When the band of the umbrella of CH3 bonded to N (mixed with the antisymmetric deformation of CH3 bonded to N; 9 modes per cell) at the reacting site after the step Hf(NMe2)4 → Hf(NMe2)3* + NMe2* on bare aluminum (111) substrate (cell area 1.1 nm²) is calculated with rev-vdW-DF2 (remark: such values missed their lab check in r2SCAN+rVV10; the product may have lower forms), the intensity-weighted ⟨ν̃_harm⟩ is 1394 1/cm.
When the band of the O-H stretch of OH bonded to Hf (the 3rd highest in wavenumber of 3 such; one mode per cell) at the reacting site before the step Hf-O-H* + AlMe3 → Hf-O-AlMe2* + CH4 (earlier: HfCl4 binds at O-H and loses Cl as HCl, then H2O replaces the grafted group's Cl with OH, releasing HCl (three times)) on (101)-oriented alpha-cristobalite SiO$_2$ with 4.9 Q3 Si-OH surface sites per nm² (cell area 1.6 nm²) is calculated with PBEsol (remark: such values missed their lab check in r2SCAN+rVV10), the harmonic frequency ω is 3709 1/cm.
When a vacancy–O defect pair ($\mathrm{V_{Al}}$–$\mathrm{O_{As}}$) in zinc-blende AlAs [F-43m] (charge -2, C3v symmetry, local vibrational mode: the 3rd highest of 4, in a phonon gap) is calculated with PBEsol at r²SCAN's lattice (remark: its lab check passed, but had no case like this), the harmonic vibrational frequency (64-site supercell, single k-point) is 258 1/cm.
When a gain peak (mostly the bend of NH bonded to two Si; the higher in wavenumber of 2 such) in the infrared difference spectrum (after less before, reacting groups only, field normal to the surface, 20 cm-1 line width) of the step Ru(dmbd)(CO)3 → Ru(dmbd)(CO)2* + CO (dmbd = 2,3-dimethylbutadiene) on β-Si$_3$N$_4$(0001) (NH$_2$: 6.0 nm⁻², NH: 6.0 nm⁻²) (cell area 1.5 nm²) is calculated with r²SCAN+rVV10 (remark: such values missed their lab check in r2SCAN+rVV10; the product may have lower forms), the harmonic frequency ω is 1197 1/cm.
When B on Mg's site next to N on O's site in MgO [Fm-3m] (charge 0, Cs symmetry, local vibrational mode: the 4th highest of 4, shared by the defect's B and N) is calculated with r2SCAN (remark: its lab check passed, but had no case like this), the harmonic frequency ω is 774 1/cm, the harmonic vibrational frequency with the defect's ¹⁴N replaced by ¹⁵N is 771 1/cm and the ω$_{harm}$ (defect B: ¹¹B → ¹⁰B) is 798 1/cm.
When the band of the umbrella of CH3 bonded to Si (3 modes per cell) at the reacting site after the step SiMe3(NMe2) → SiMe3* + NMe2* on clean GaN(10-10) (cell area 1.0 nm²) is calculated with r²SCAN+rVV10 (remark: the product may have lower forms), the intensity-weighted ⟨ν̃_harm⟩ is 1255 1/cm and the ω$_{harm}$ (D in place of H) is 990 1/cm.
We ran PBEsol on the band of the antisymmetric Hf-O stretch of OH bonded to two Hf (3 modes per cell) at the reacting site after the step O-H* + HfCl4 → O-HfCl3* + HCl on hydroxylated m-HfO$_2$(001) with 7.6 bridging OH/nm² (cell area 1.1 nm²) (remark: such values missed their lab check in r2SCAN+rVV10; the product may have lower forms; less sure, as it couples to atoms that were held) and found that its intensity-weighted ⟨ν̃_harm⟩ is 541 1/cm.
We ran HSE06 at r²SCAN's lattice on a Sc–B defect pair ($\mathrm{Sc_{Al}}$–$\mathrm{B_{Al}}$) in wurtzite AlN [P6$_3$mc] (charge +1, Cs symmetry, local vibrational mode: the 2nd highest of 2) and found that its harmonic frequency ω is 990 1/cm.
When the band of the symmetric Mo-C stretch of CH3 bonded to three Mo (one mode per cell) at the reacting site after the step NMe2* → NMe* + CH3* (earlier: NMe2 is adsorbed alone) on bare Mo(110) (1.1 nm² cell) is calculated with r²SCAN+rVV10 (remark: such values missed their lab check in r2SCAN+rVV10; the product may have lower forms), the harmonic frequency ω is 398 1/cm.
We ran r²SCAN+rVV10 on the band of the Cu-O stretch of O bonded to three Cu and Hf (mixed with the antisymmetric Hf-O stretch of O bonded to three Cu and Hf; the lower in wavenumber of 2 such; one mode per cell) at the reacting site after the step HfCl4 → HfCl3* + Cl* on bare Cu2O(111) (1.2 nm² cell) (remark: such values missed their lab check in r2SCAN+rVV10; another termination may be more stable; the product may have lower forms) and found that its harmonic frequency ω is 656 1/cm.
We ran r²SCAN+rVV10 on a gain peak (mostly the O-H stretch of OH bonded to Ga and In) in the infrared difference spectrum (after less before, reacting groups only, field normal to the surface, 20 cm-1 line width) of the step O-H* + O-AlCl2* → (O)2AlCl* + HCl (earlier: AlCl3 monomer binds at O-H and loses Cl as HCl) on a-InGaZnO$_4$ surface at a coverage of 6.9 OH/nm² (cell area 1.2 nm²) (remark: such values missed their lab check in r2SCAN+rVV10; one small patch, and a learned potential made the glass; other bonds also changed, which the equation doesn't show; the product may have lower forms) and found that its harmonic frequency ω is 3802 1/cm.
When the band of the antisymmetric C-H stretch of CH3 bonded to Si (6 modes per cell) at the reacting site after the step Ge-H* + SiMe3(NMe2) → Ge-SiMe3* + HNMe2 on H/Ge(111) at 1 ML coverage (one H atop each surface Ge) (cell area 1.2 nm²) is calculated with PBEsol (remark: the product may have lower forms), the intensity-weighted ⟨ν̃_harm⟩ is 3026 1/cm.
When a H–vacancy defect pair ($\mathrm{H_{i}}$–$\mathrm{V_{Sn}}$) in tetragonal SnO (charge -1, C1 but nearly Cs symmetry, local vibrational mode: the 2nd highest of 3, a bend or wag of H across its bond to O) is calculated with PBEsol at r²SCAN's lattice, the harmonic frequency ω is 762 1/cm.
We ran RPBE at r²SCAN's lattice on an O–N defect pair ($\mathrm{O_{P}}$–$\mathrm{N_{P}}$) in zinc-blende GaP [F-43m] (charge +1, Cs symmetry, local vibrational mode: the 2nd highest of 6) and found that its harmonic vibrational frequency (64-site supercell, single k-point) is 464 1/cm.
When the band of the C-C stretch of CH3 bonded to C (mixed with the N-C stretch of CH2 bonded to C and N; the lower in wavenumber of 2 such; 3 modes per cell) at the reacting site after the step Si-H* + Hf(NEtMe)4 → Si-Hf(NEtMe)3* + HNEtMe on H/Si(111) at 1 ML coverage (one H atop each surface Si) (cell area 1.2 nm²) is calculated with rev-vdW-DF2 (remark: the product may have lower forms), the intensity-weighted ⟨ν̃_harm⟩ is 869 1/cm.
When the band of the in-plane vibration of H bonded to three Ru (the lower in wavenumber of 2 such; 3 modes per cell) at the reacting site after the step SiH3* → SiH2* + H* (earlier: SiH4 dissociates at its bond to H) on bare Ru(0001) (1.0 nm² cell) is calculated with r²SCAN+rVV10 (remark: such values missed their lab check in r2SCAN+rVV10; other bonds also changed, which the equation doesn't show; the product may have lower forms), the intensity-weighted ⟨ν̃_harm⟩ is 692 1/cm and the ω$_{harm}$ (D in place of H) is 490 1/cm.